When MnFeSn<sub>4</sub> (space group #97) is calculated with r2SCAN meta-GGA, the largest atom-resolved magnetic moment is 3.43 Bohr magnetons, the J<sub>s</sub> is 0.00 T, the absolute value of the spin polarization at E<sub>F</sub> is 0.00 % and the E(lowest non-FM order) − E(FM) is -53 meV per magnetic atom.